Relaxed structures from a DFT study of interstitial H in amorphous In-Ge oxide (In:Ge = 5:1)

They can include metastable forms and reference structures, such as a clean host or a free molecule. Learned potentials proposed many of the starting structures, and made any amorphous part.

A periodic cell (Ge10HIn50O95, charge -1), relaxed in r2SCAN:
156
Lattice="12.8137 0 0 0 12.8137 0 0 0 12.8137" pbc="T T T"
In 9.038 11.05 0.03
O 12.422 5.439 0.116
O 9.554 8.902 0.292
In 3.115 10.953 0.5
O 4.473 3.203 0.645
In 11.139 0.741 0.746
O 4.834 6.503 0.719
O 1.959 6.833 0.792
O 6.282 8.672 0.755
O 8.162 6.442 1.025
O 12.139 2.623 1.129
In 12.514 10.637 1.09
In 1.28 4.825 1.206
O 0.198 12.713 1.175
O 12.727 8.597 1.263
In 4.467 1.249 1.392
O 10.598 11.412 1.494
In 8.007 2.279 1.815
In 8.191 8.431 1.827
O 4.381 11.909 1.758
O 2.422 1.314 1.895
O 6.735 4.208 1.929
O 9.375 4.021 1.97
Ge 5.163 7.85 1.973
O 8.171 10.583 1.964
In 4.694 4.634 2.13
O 3.809 9.005 2.089
O 1.739 10.571 2.123
In 6.407 11.563 2.058
Ge 8.135 5.218 2.29
In 1.746 8.267 2.341
O 6.385 0.855 2.369
O 9.86 1.337 2.43
O 2.69 4.411 2.665
In 11.196 3.226 2.822
O 0.005 4.636 3.036
In 1.177 12.655 3.043
O 4.249 6.595 3.13
O 6.567 7.723 3.074
O 4.605 2.465 3.402
In 9.704 10.924 3.39
In 2.436 2.628 3.62
O 12.302 11.482 3.638
O 9.204 8.743 3.669
In 3.729 10.62 3.699
O 5.817 10.475 3.779
O 8.28 5.844 3.89
O 0.544 1.692 3.979
O 7.569 2.416 3.999
O 0.78 7.276 4.031
Ge 5.965 1.687 4.228
Ge 12.81 5.7 4.432
O 2.767 12.33 4.38
O 11.116 6.176 4.536
O 8.479 12.243 4.467
In 9.242 1.358 4.74
O 10.404 3.119 4.733
O 5.491 4.874 4.753
Ge 4.545 6.376 4.836
O 2.817 9.06 4.813
In 7.428 7.948 4.942
O 5.465 0.171 4.994
In 10.504 8.124 5.203
In 9.528 4.97 5.344
O 10.573 10.315 5.292
Ge 12.009 11.312 5.338
In 6.738 11.334 5.482
O 2.617 2.564 5.73
O 3.088 6.194 5.728
O 5.44 7.62 5.694
In 1.06 8.434 5.832
O 0.56 4.901 5.893
O 11.643 0.105 5.997
In 0.582 1.66 6.04
O 5.905 2.358 6.03
O 8.923 7.039 6.115
Ge 6.117 4.085 6.226
O 7.649 9.599 6.207
O 0.534 10.56 6.173
In 3.665 0.085 6.26
O 4.525 10.851 6.531
O 7.76 4.531 6.606
O 11.994 8.094 6.574
In 3.929 8.806 6.639
In 2.846 4.384 6.67
O 8.869 1.494 6.841
O 1.765 0.286 7.072
O 10.349 4.831 7.338
O 4.962 4.566 7.462
O 12.341 2.453 7.583
O 2.129 8.165 7.591
O 7.052 11.887 7.554
In 10.512 0.499 7.781
In 12.409 4.574 7.942
In 6.659 1.071 8.021
In 0.884 11.501 8.029
In 9.062 3.317 8.112
In 8.717 6.564 8.131
In 8.502 10.163 8.072
O 4.614 0.346 8.243
O 1.91 4.621 8.444
In 5.284 11.013 8.549
O 10.009 11.451 8.498
O 6.583 6.752 8.621
O 9.604 8.383 8.568
O 4.549 8.924 8.616
In 11.675 8.242 8.694
O 12.602 6.448 8.79
O 7.116 2.852 8.857
O 12.266 12.725 9.036
In 1.813 6.721 9.1
O 12.634 10.017 9.16
O 10.091 1.884 9.302
In 6.147 4.708 9.34
O 6.906 9.636 9.334
O 8.549 4.974 9.396
Ge 5.924 8.177 9.425
O 2.439 11.248 9.379
In 0.024 1.817 9.622
O 12.656 3.852 10.012
O 2.118 1.807 10.064
In 3.376 0.18 10.207
O 7.34 0.409 10.206
O 4.686 3.553 10.31
In 11.188 11.339 10.321
In 2.573 3.833 10.467
O 3.008 5.88 10.598
O 5.035 11.61 10.556
In 1.409 9.981 10.708
O 1.246 7.89 10.847
O 5.243 7.646 10.939
O 11.185 7.984 10.922
O 9.427 10.203 10.882
In 8.97 1.554 11.049
O 8.234 7.439 11.014
In 9 5.115 11.445
Ge 9.572 8.497 11.374
Ge 6.228 12.604 11.412
O 6.862 4.933 11.511
O 12.367 1.444 11.659
O 9.907 3.254 11.799
O 12.579 10.722 11.804
O 10.016 12.724 11.919
O 5.048 0.979 12.004
In 5.846 3.072 11.958
In 11.961 3.623 11.985
In 3.286 7.361 12.006
O 2.983 9.443 12.028
H 10.347 5.95 12.088
O 2.492 12.538 12.11
In 6.61 6.909 12.331
O 1.617 3.459 12.403
In 12.659 7.384 12.357
O 7.558 2.036 12.604
O 7.014 11.765 12.726
In 1.338 1.359 12.799

A periodic cell (Ge10HIn50O95, charge -1), relaxed in HSE06:
156
Lattice="12.8137 0 0 0 12.8137 0 0 0 12.8137" pbc="T T T"
In 9.049 11.064 0.049
O 12.415 5.418 0.075
O 9.512 8.915 0.304
In 3.098 10.968 0.469
O 4.487 3.185 0.649
O 4.814 6.508 0.719
In 11.136 0.745 0.793
O 1.942 6.82 0.784
O 6.248 8.663 0.775
O 12.1 2.636 1.118
O 8.096 6.476 1.062
In 12.508 10.645 1.077
In 1.261 4.819 1.179
O 12.689 8.596 1.21
O 0.194 12.724 1.186
In 4.467 1.236 1.399
O 10.604 11.405 1.53
O 4.381 11.876 1.723
In 7.966 2.288 1.815
In 8.157 8.457 1.842
O 2.434 1.303 1.893
O 9.319 4.048 1.913
O 6.702 4.218 1.952
Ge 5.153 7.83 1.99
O 8.162 10.604 1.966
In 6.398 11.575 2.048
In 4.665 4.635 2.097
O 3.781 8.952 2.146
O 1.717 10.539 2.052
Ge 8.092 5.234 2.296
In 1.688 8.271 2.283
O 6.365 0.85 2.361
O 9.827 1.373 2.415
O 2.67 4.384 2.62
In 11.131 3.329 2.748
O 12.793 4.678 3.012
In 1.227 12.637 3.037
O 4.312 6.54 3.142
O 6.548 7.784 3.106
O 4.59 2.451 3.419
In 9.683 10.914 3.401
In 2.442 2.636 3.627
O 12.392 11.468 3.645
O 9.183 8.754 3.681
In 3.762 10.543 3.703
O 5.839 10.522 3.791
O 8.276 5.846 3.888
O 0.624 1.636 4.009
O 7.544 2.402 3.987
O 0.781 7.307 4.016
Ge 5.944 1.702 4.263
Ge 12.798 5.735 4.414
O 2.808 12.244 4.361
O 11.106 6.21 4.511
O 8.516 12.261 4.479
In 9.248 1.399 4.696
O 10.379 3.175 4.653
O 5.526 4.86 4.797
Ge 4.587 6.351 4.851
O 2.849 9.058 4.892
O 5.477 0.182 5.027
In 7.431 7.977 4.957
In 10.508 8.134 5.198
O 10.623 10.31 5.24
In 9.533 4.995 5.339
Ge 12.062 11.296 5.326
In 6.778 11.372 5.485
O 2.594 2.629 5.73
O 3.121 6.169 5.714
O 5.459 7.605 5.711
O 0.538 4.973 5.885
In 1.083 8.408 5.854
O 11.721 0.058 6.04
O 5.922 2.365 6.044
In 0.64 1.634 6.056
O 8.924 7.057 6.111
O 7.672 9.635 6.207
O 0.546 10.524 6.199
Ge 6.141 4.081 6.263
In 3.682 12.777 6.253
O 7.78 4.545 6.609
O 11.999 8.101 6.562
O 4.569 10.815 6.565
In 2.868 4.401 6.696
In 3.95 8.775 6.676
O 8.98 1.528 6.779
O 1.807 0.237 7.056
O 10.352 4.815 7.322
O 4.982 4.568 7.487
O 12.399 2.453 7.574
O 2.154 8.103 7.603
O 7.062 11.922 7.564
In 10.52 0.486 7.765
In 12.408 4.57 7.922
In 0.857 11.498 8.03
In 6.594 1.066 8.082
In 9.07 3.302 8.088
In 8.708 6.552 8.114
In 8.517 10.156 8.071
O 4.596 0.308 8.252
O 1.922 4.626 8.455
O 9.599 8.367 8.547
O 10.001 11.453 8.505
O 6.592 6.755 8.644
O 4.582 8.928 8.634
In 5.329 11.001 8.561
In 11.661 8.227 8.677
O 7.106 2.867 8.78
O 12.586 6.44 8.781
O 12.263 12.729 9.04
In 1.786 6.698 9.121
O 12.606 10.001 9.158
O 10.043 1.851 9.281
O 6.925 9.635 9.33
In 6.167 4.708 9.35
O 8.553 4.97 9.383
O 2.379 11.236 9.401
Ge 5.945 8.177 9.451
In 0.061 1.815 9.609
O 2.15 1.814 10.015
O 12.632 3.836 9.982
In 3.346 0.149 10.183
O 7.312 0.458 10.229
O 4.71 3.568 10.327
In 11.192 11.329 10.309
In 2.603 3.824 10.469
O 2.975 5.875 10.624
O 5.037 11.631 10.55
In 1.374 9.953 10.708
O 1.214 7.878 10.849
O 5.24 7.648 10.95
O 11.144 7.969 10.927
O 9.451 10.217 10.912
O 8.194 7.487 11.02
In 8.988 1.551 11.06
In 8.995 5.107 11.423
Ge 9.549 8.507 11.394
Ge 6.22 12.613 11.427
O 6.865 4.941 11.511
O 12.398 1.454 11.645
O 9.92 3.273 11.738
O 12.574 10.74 11.797
In 11.966 3.601 11.95
O 5.066 0.981 12.042
In 5.853 3.072 11.97
In 3.273 7.357 12.012
O 2.947 9.431 12.038
O 10.017 12.75 11.971
O 2.5 12.564 12.102
H 10.235 6.003 12.173
In 6.601 6.915 12.341
In 12.618 7.362 12.334
O 1.627 3.444 12.393
O 7.577 2.076 12.6
O 7.026 11.765 12.715
In 1.335 1.356 12.811

A periodic cell (Ge10HIn50O95, charge +1), relaxed in r2SCAN:
156
Lattice="12.8137 0 0 0 12.8137 0 0 0 12.8137" pbc="T T T"
In 9.059 11.04 0.034
O 12.337 5.503 0.083
O 9.663 8.874 0.347
In 3.13 10.998 0.464
O 4.458 3.215 0.623
O 4.818 6.518 0.702
O 6.345 8.639 0.74
In 11.141 0.721 0.783
O 1.929 6.862 0.765
O 8.261 6.349 0.909
O 12.138 2.617 1.113
In 12.534 10.646 1.127
O 0.214 12.716 1.139
In 1.232 4.861 1.202
In 4.481 1.262 1.391
O 12.768 8.622 1.35
O 10.605 11.418 1.498
O 4.407 11.919 1.74
In 8.017 2.261 1.826
In 8.242 8.371 1.811
O 2.426 1.337 1.864
O 6.74 4.213 1.898
O 8.176 10.543 1.942
O 9.4 3.972 1.955
Ge 5.187 7.849 1.966
In 6.434 11.569 2.05
In 4.694 4.631 2.121
O 3.855 9.02 2.062
O 1.796 10.614 2.116
Ge 8.169 5.181 2.249
O 6.405 0.864 2.35
O 9.869 1.313 2.446
In 1.815 8.299 2.381
O 2.677 4.432 2.631
In 11.219 3.183 2.836
O 12.808 4.645 3.014
O 6.606 7.659 3.038
In 1.203 12.677 3.015
O 4.246 6.609 3.114
O 4.613 2.484 3.386
In 9.685 10.908 3.385
In 2.432 2.649 3.592
O 12.346 11.488 3.619
O 9.202 8.735 3.668
In 3.744 10.667 3.661
O 8.329 5.846 3.828
O 5.832 10.475 3.774
O 0.528 1.713 3.939
O 7.58 2.422 4.005
O 0.786 7.284 4.024
Ge 5.969 1.711 4.234
Ge 12.806 5.718 4.401
O 2.78 12.371 4.368
O 11.12 6.188 4.527
O 8.489 12.238 4.476
O 10.417 3.107 4.741
O 5.511 4.896 4.739
In 9.246 1.353 4.759
Ge 4.562 6.393 4.819
O 2.792 9.087 4.753
In 7.431 8 4.915
O 5.471 0.187 4.979
In 10.514 8.114 5.207
In 9.524 4.964 5.305
O 10.61 10.283 5.26
Ge 12.023 11.314 5.311
In 6.736 11.354 5.486
O 2.602 2.579 5.705
O 3.111 6.228 5.729
O 5.446 7.658 5.66
In 1.041 8.457 5.799
O 0.573 4.927 5.866
O 11.637 0.09 5.993
In 0.585 1.619 5.997
O 5.907 2.38 6.027
O 8.911 7.046 6.083
In 3.678 0.113 6.246
Ge 6.131 4.104 6.212
O 7.658 9.623 6.21
O 0.511 10.544 6.19
O 4.52 10.868 6.522
In 2.856 4.397 6.63
O 7.77 4.56 6.609
O 12.006 8.007 6.62
In 3.917 8.832 6.58
O 8.882 1.503 6.871
O 1.774 0.286 7.057
O 10.385 4.828 7.285
O 4.952 4.583 7.435
O 12.349 2.418 7.547
O 2.101 8.189 7.561
O 7.04 11.899 7.57
In 10.509 0.489 7.793
In 12.428 4.518 7.798
In 0.887 11.52 8.025
In 6.672 1.087 8.066
In 9.09 3.341 8.115
In 8.689 6.563 8.081
In 8.48 10.184 8.082
O 4.611 0.372 8.241
O 1.883 4.707 8.394
In 5.26 11.024 8.541
O 9.998 11.453 8.548
O 9.572 8.381 8.583
O 4.51 8.911 8.576
O 6.58 6.738 8.658
In 11.622 8.341 8.67
O 7.136 2.899 8.862
O 12.541 6.437 8.873
O 12.27 12.739 9.04
In 1.941 6.769 9.053
O 12.63 10.037 9.177
O 10.13 1.914 9.327
In 6.069 4.696 9.314
O 6.888 9.621 9.335
O 8.656 5.013 9.39
Ge 5.882 8.182 9.389
O 2.442 11.258 9.372
In 12.808 1.861 9.596
H 12.323 6.061 9.744
O 12.615 3.942 9.943
O 2.086 1.845 10.045
In 3.371 0.219 10.167
O 7.366 0.458 10.213
O 4.658 3.482 10.279
In 2.577 3.853 10.449
In 11.199 11.395 10.358
O 5.039 11.64 10.544
O 3.09 5.892 10.555
In 1.416 9.986 10.698
O 1.265 7.87 10.785
O 5.252 7.712 10.943
O 11.216 7.766 10.946
O 9.49 10.131 10.916
In 9.012 1.633 11.061
O 8.43 7.252 11.157
O 6.759 4.962 11.447
Ge 9.688 8.454 11.446
Ge 6.254 12.608 11.398
In 8.873 5.157 11.451
O 12.349 1.491 11.626
O 9.95 3.5 11.747
O 12.557 10.642 11.824
In 5.836 3.061 11.944
O 10.022 12.751 11.914
O 5.102 0.984 12.035
In 12.029 3.647 11.974
In 3.306 7.37 12.002
O 2.942 9.442 12.048
O 2.499 12.58 12.072
In 6.579 6.912 12.321
O 1.56 3.516 12.371
In 12.77 7.455 12.436
O 7.639 2.15 12.577
O 7.051 11.771 12.708
In 1.331 1.383 12.777

A periodic cell (Ge10HIn50O95, charge +1), relaxed in HSE06:
156
Lattice="12.8137 0 0 0 12.8137 0 0 0 12.8137" pbc="T T T"
In 9.065 11.051 0.047
O 12.347 5.472 0.06
O 9.62 8.889 0.363
In 3.11 11.014 0.434
O 4.472 3.197 0.629
O 4.799 6.519 0.704
In 11.129 0.72 0.835
O 1.912 6.852 0.75
O 6.309 8.625 0.764
O 8.202 6.399 0.959
O 12.093 2.625 1.095
In 12.527 10.658 1.111
In 1.226 4.847 1.181
O 0.205 12.73 1.155
O 12.734 8.626 1.289
In 4.478 1.245 1.395
O 10.606 11.416 1.529
O 4.404 11.88 1.711
In 7.974 2.273 1.819
In 8.206 8.399 1.834
O 2.437 1.323 1.863
O 9.342 4.003 1.893
O 6.71 4.225 1.914
O 8.168 10.566 1.943
Ge 5.174 7.825 1.986
In 6.425 11.58 2.043
In 4.669 4.623 2.1
O 3.822 8.966 2.121
O 1.773 10.584 2.053
O 6.385 0.858 2.335
Ge 8.126 5.202 2.256
In 1.755 8.304 2.319
O 9.831 1.352 2.431
O 2.66 4.402 2.595
In 11.148 3.295 2.754
O 12.786 4.685 2.995
In 1.25 12.655 3.012
O 4.298 6.553 3.126
O 6.584 7.715 3.074
O 4.601 2.47 3.4
In 9.665 10.904 3.395
In 2.44 2.651 3.602
O 12.424 11.474 3.626
O 9.176 8.752 3.684
In 3.774 10.593 3.66
O 8.32 5.843 3.831
O 5.856 10.517 3.788
O 0.613 1.654 3.97
O 7.553 2.408 3.988
O 0.789 7.314 4.009
Ge 5.948 1.726 4.268
Ge 12.794 5.752 4.385
O 2.823 12.287 4.351
O 11.111 6.227 4.503
O 8.524 12.257 4.486
In 9.252 1.395 4.709
O 10.393 3.167 4.657
O 5.539 4.889 4.777
Ge 4.595 6.375 4.834
O 2.826 9.091 4.835
In 7.427 8.037 4.936
O 5.485 0.196 5.011
In 10.515 8.13 5.201
O 10.652 10.283 5.213
In 9.53 4.993 5.299
Ge 12.071 11.299 5.301
In 6.778 11.391 5.49
O 2.58 2.643 5.709
O 3.139 6.205 5.723
O 5.457 7.648 5.678
In 1.066 8.435 5.818
O 0.547 5 5.862
O 11.717 0.045 6.037
In 0.643 1.595 6.013
O 5.914 2.389 6.032
O 8.91 7.07 6.078
Ge 6.149 4.101 6.239
O 7.678 9.659 6.221
O 0.52 10.51 6.213
In 3.695 12.807 6.24
O 7.786 4.569 6.601
O 12.007 8.025 6.608
In 3.934 8.809 6.619
O 4.565 10.835 6.561
In 2.883 4.411 6.664
O 8.998 1.534 6.8
O 1.815 0.238 7.043
O 10.382 4.817 7.275
O 12.405 2.421 7.536
O 4.977 4.585 7.459
O 2.122 8.131 7.573
O 7.05 11.928 7.585
In 10.52 0.483 7.781
In 12.424 4.513 7.771
In 0.853 11.52 8.025
In 6.603 1.071 8.138
In 9.088 3.32 8.074
In 8.674 6.562 8.057
In 8.493 10.182 8.095
O 4.591 0.333 8.252
O 1.891 4.707 8.409
O 9.57 8.366 8.571
O 4.531 8.921 8.603
In 5.302 11.012 8.558
O 9.984 11.467 8.566
O 6.584 6.752 8.674
In 11.613 8.331 8.652
O 7.125 2.893 8.783
O 12.52 6.43 8.865
O 12.265 12.752 9.043
In 1.911 6.744 9.076
O 12.596 10.029 9.176
O 10.075 1.893 9.308
In 6.115 4.694 9.317
O 8.595 5.001 9.344
O 6.903 9.618 9.34
Ge 5.891 8.184 9.413
O 2.375 11.252 9.394
In 0.04 1.872 9.579
H 12.29 6.03 9.718
O 12.568 3.937 9.909
O 2.126 1.863 9.985
In 3.333 0.188 10.144
O 7.338 0.491 10.238
O 4.699 3.51 10.297
In 11.197 11.4 10.354
In 2.625 3.844 10.463
O 5.036 11.659 10.541
O 3.053 5.892 10.588
In 1.378 9.964 10.699
O 1.239 7.866 10.782
O 9.511 10.13 10.942
O 5.266 7.707 10.96
O 11.201 7.761 10.967
In 9.025 1.629 11.07
O 8.445 7.239 11.187
In 8.87 5.151 11.388
Ge 6.243 12.613 11.417
O 6.776 4.965 11.46
Ge 9.687 8.455 11.476
O 12.388 1.51 11.6
O 9.951 3.52 11.703
O 12.557 10.684 11.815
In 12.026 3.631 11.937
In 5.846 3.061 11.961
In 3.307 7.372 12.009
O 10.03 12.77 11.953
O 5.119 0.985 12.072
O 2.914 9.434 12.053
O 2.507 12.611 12.069
In 6.58 6.906 12.346
O 1.573 3.5 12.359
In 12.758 7.418 12.417
O 7.651 2.172 12.57
O 7.059 11.761 12.697
In 1.32 1.381 12.794

A periodic cell (Ge10HIn50O95, charge +1), relaxed in r2SCAN:
156
Lattice="12.8137 0 0 0 12.8137 0 0 0 12.8137" pbc="T T T"
In 9.046 11.028 0.039
H 9.811 3.713 0.223
O 12.37 5.484 0.159
O 9.634 8.872 0.341
In 3.126 10.96 0.491
O 4.493 3.204 0.643
O 4.831 6.494 0.708
In 11.155 0.683 0.764
O 8.306 6.29 0.801
O 1.964 6.864 0.777
O 6.353 8.621 0.754
O 12.127 2.577 1.106
In 12.536 10.615 1.118
O 0.23 12.687 1.135
In 1.29 4.887 1.247
O 12.771 8.595 1.334
In 4.475 1.245 1.395
O 10.608 11.394 1.477
O 9.476 3.869 1.789
In 8.246 8.334 1.808
O 4.394 11.902 1.768
O 2.421 1.328 1.885
In 8.024 2.165 1.852
O 6.797 4.15 1.857
O 8.166 10.534 1.941
Ge 5.187 7.826 1.973
Ge 8.252 5.102 2.135
O 3.868 9.015 2.067
O 1.782 10.591 2.138
In 6.417 11.534 2.06
In 4.747 4.602 2.155
O 6.4 0.834 2.342
In 1.817 8.287 2.393
O 9.883 1.245 2.458
O 2.724 4.418 2.664
In 11.337 3.068 2.9
O 0.034 4.609 3.038
O 6.624 7.609 3.037
In 1.176 12.669 3.026
O 4.253 6.598 3.114
O 4.631 2.497 3.396
In 9.675 10.94 3.371
In 2.427 2.633 3.598
O 12.297 11.522 3.619
O 8.462 5.785 3.683
O 9.179 8.752 3.655
In 3.733 10.673 3.686
O 5.83 10.456 3.804
O 0.47 1.739 3.936
O 7.59 2.395 4.011
O 0.821 7.248 4.034
Ge 5.968 1.718 4.258
Ge 0.021 5.689 4.426
O 2.753 12.385 4.374
O 11.153 6.178 4.536
O 8.45 12.248 4.47
O 10.402 3.083 4.723
O 5.547 4.914 4.73
O 2.777 9.09 4.744
In 9.254 1.328 4.8
Ge 4.555 6.389 4.822
In 7.385 8.097 4.911
O 5.432 0.206 4.986
In 10.495 8.114 5.164
O 10.558 10.319 5.249
In 9.535 4.966 5.266
Ge 11.977 11.337 5.314
In 6.71 11.393 5.503
O 2.598 2.524 5.702
O 3.097 6.193 5.704
O 5.42 7.671 5.656
In 1.03 8.463 5.806
O 0.579 4.845 5.873
O 11.575 0.124 5.981
In 0.527 1.659 6.015
O 5.929 2.396 6.046
O 8.86 7.051 6.01
Ge 6.131 4.129 6.219
O 7.62 9.661 6.242
O 0.501 10.586 6.154
In 3.619 0.146 6.261
O 11.969 8.113 6.549
O 4.488 10.9 6.514
In 2.791 4.378 6.606
O 7.768 4.592 6.611
In 3.9 8.854 6.583
O 8.879 1.538 6.909
O 1.709 0.31 7.083
O 10.37 4.826 7.224
O 4.921 4.593 7.413
O 12.273 2.429 7.582
O 2.121 8.198 7.553
O 7.026 11.952 7.57
In 10.523 0.564 7.832
In 12.394 4.577 7.907
In 8.7 6.564 8.026
In 0.855 11.488 8.015
In 6.633 1.143 8.064
In 9.075 3.382 8.111
In 8.508 10.196 8.086
O 4.584 0.39 8.246
O 1.914 4.61 8.413
O 9.59 8.384 8.539
In 5.283 11.038 8.521
O 4.563 8.942 8.55
O 9.943 11.542 8.581
O 12.632 6.449 8.734
O 6.601 6.719 8.674
In 11.654 8.208 8.665
O 7.119 2.966 8.88
In 1.838 6.724 9.044
O 12.255 12.729 9.042
O 12.589 9.995 9.163
In 5.934 4.716 9.315
O 6.918 9.635 9.342
O 10.09 1.993 9.41
O 8.893 5.065 9.403
Ge 5.912 8.193 9.381
O 2.4 11.249 9.37
In 0.04 1.821 9.602
O 12.691 3.866 9.986
O 2.092 1.809 10.122
In 3.352 0.181 10.165
O 7.299 0.441 10.195
O 4.629 3.448 10.313
In 11.199 11.345 10.327
In 2.548 3.85 10.439
O 3.097 5.889 10.517
O 5.011 11.617 10.537
In 1.397 9.96 10.69
O 1.267 7.861 10.825
O 5.233 7.721 10.917
O 9.479 10.149 10.91
In 8.943 1.525 11.031
O 11.156 7.717 10.977
O 8.336 7.361 11.112
O 6.764 4.971 11.387
In 8.866 5.316 11.402
Ge 9.66 8.477 11.434
Ge 6.216 12.573 11.401
O 12.352 1.48 11.639
O 12.552 10.643 11.816
O 10.005 12.738 11.918
In 5.861 3.065 11.953
O 9.986 3.702 12.039
In 12.168 3.657 11.988
In 3.275 7.369 11.966
O 2.958 9.449 12.026
O 5.133 0.984 12.068
O 2.542 12.566 12.106
In 6.536 6.918 12.303
O 1.595 3.509 12.418
In 12.741 7.416 12.413
O 7.714 2.194 12.56
O 7.04 11.754 12.702
In 1.353 1.355 12.773

A periodic cell (Ge10HIn50O95, charge +1), relaxed in HSE06:
156
Lattice="12.8137 0 0 0 12.8137 0 0 0 12.8137" pbc="T T T"
In 9.055 11.038 0.055
H 9.798 3.796 0.195
O 12.394 5.46 0.15
O 9.6 8.891 0.364
In 3.099 10.992 0.454
O 4.514 3.187 0.64
O 4.815 6.496 0.712
In 11.148 0.697 0.803
O 1.951 6.859 0.772
O 6.315 8.614 0.779
O 8.244 6.35 0.866
O 12.092 2.597 1.095
In 12.528 10.634 1.11
In 1.295 4.875 1.226
O 0.222 12.708 1.153
O 12.736 8.605 1.286
In 4.482 1.23 1.397
O 10.609 11.404 1.511
O 4.392 11.864 1.734
In 7.98 2.184 1.829
O 9.43 3.923 1.753
In 8.209 8.365 1.827
O 2.443 1.319 1.884
O 6.779 4.157 1.871
O 8.16 10.556 1.943
Ge 5.174 7.802 1.994
In 6.41 11.544 2.041
In 4.729 4.592 2.128
O 3.837 8.958 2.131
O 1.765 10.565 2.074
Ge 8.208 5.135 2.152
O 6.397 0.823 2.284
In 1.759 8.295 2.337
O 9.843 1.303 2.428
O 2.716 4.384 2.621
In 11.239 3.214 2.807
O 0.028 4.636 3.034
In 1.224 12.657 3.028
O 4.312 6.532 3.125
O 6.605 7.663 3.072
O 4.627 2.482 3.41
In 9.658 10.924 3.381
In 2.438 2.637 3.613
O 12.386 11.497 3.623
O 8.436 5.773 3.709
O 9.16 8.76 3.666
In 3.763 10.596 3.673
O 5.853 10.501 3.808
O 0.569 1.678 3.971
O 7.557 2.371 3.992
O 0.82 7.275 4.019
Ge 5.943 1.747 4.316
Ge 0.016 5.718 4.418
O 2.803 12.299 4.352
O 11.145 6.196 4.511
O 8.497 12.262 4.482
O 10.378 3.138 4.647
In 9.259 1.367 4.74
O 5.57 4.898 4.773
Ge 4.59 6.366 4.837
O 2.811 9.092 4.822
In 7.386 8.118 4.932
O 5.453 0.218 5.02
In 10.502 8.12 5.146
O 10.611 10.306 5.197
In 9.539 4.988 5.274
Ge 12.033 11.312 5.299
In 6.754 11.421 5.499
O 2.583 2.595 5.712
O 3.127 6.171 5.698
O 5.434 7.657 5.672
In 1.06 8.435 5.825
O 0.566 4.93 5.886
O 11.664 0.068 6.022
In 0.589 1.634 6.029
O 8.867 7.07 6.005
O 5.936 2.409 6.069
O 7.65 9.692 6.243
O 0.512 10.542 6.183
In 3.635 0.01 6.25
Ge 6.14 4.134 6.26
O 11.978 8.107 6.525
O 4.534 10.859 6.548
In 2.792 4.403 6.646
O 7.78 4.594 6.61
In 3.916 8.822 6.622
O 8.999 1.561 6.83
O 1.753 0.257 7.062
O 10.356 4.826 7.241
O 4.951 4.602 7.459
O 12.331 2.432 7.565
O 2.141 8.13 7.567
O 7.028 11.976 7.571
In 10.539 0.546 7.81
In 12.382 4.577 7.896
In 8.686 6.565 8
In 0.819 11.491 8.014
In 6.546 1.12 8.107
In 9.069 3.348 8.072
In 8.52 10.187 8.095
O 4.555 0.344 8.251
O 1.915 4.612 8.449
O 9.591 8.366 8.525
In 5.319 11.024 8.534
In 11.649 8.206 8.626
O 4.575 8.951 8.579
O 9.932 11.546 8.594
O 12.608 6.449 8.736
O 6.604 6.747 8.679
O 7.115 2.922 8.818
O 12.249 12.742 9.048
In 1.806 6.703 9.08
O 12.555 9.986 9.162
In 6.042 4.714 9.32
O 8.715 5.035 9.345
O 6.927 9.635 9.342
O 10.032 1.959 9.388
Ge 5.915 8.198 9.405
O 2.329 11.241 9.389
In 0.064 1.836 9.591
O 12.565 3.853 9.948
O 2.125 1.838 10.04
In 3.303 0.155 10.132
O 7.26 0.427 10.205
O 4.697 3.486 10.319
In 11.199 11.342 10.322
In 2.629 3.84 10.446
O 4.984 11.624 10.533
O 3.046 5.891 10.567
In 1.361 9.942 10.694
O 1.242 7.863 10.834
O 5.245 7.717 10.936
O 9.504 10.146 10.938
In 8.922 1.47 11.01
O 11.135 7.696 11.011
O 8.349 7.357 11.143
In 8.863 5.326 11.329
O 6.783 4.981 11.419
Ge 6.19 12.555 11.413
Ge 9.664 8.479 11.472
O 12.389 1.498 11.629
O 12.55 10.68 11.812
In 5.879 3.059 11.963
In 12.171 3.653 11.961
O 9.998 3.792 12.026
In 3.272 7.379 11.979
O 2.93 9.449 12.034
O 10.008 12.751 11.954
O 5.157 0.982 12.096
O 2.541 12.609 12.093
In 6.535 6.917 12.331
O 1.603 3.498 12.389
In 12.727 7.389 12.406
O 7.742 2.222 12.529
O 7.042 11.722 12.678
In 1.344 1.363 12.799
